Ga3Al2O10As (R-3, No. 148) | G0W0 with spin-orbit coupling | calculated bandgap energy: 4.81 eV